Formula	Space group	Method	Lowest ω_opt(Γ) (< 0 if imaginary) [cm-1]	EPC constant λ	Electron mean free path at 300 K [nm]
Ti6C3N2	C2/m	GGA-PBEsol	265.0	0.281	8.715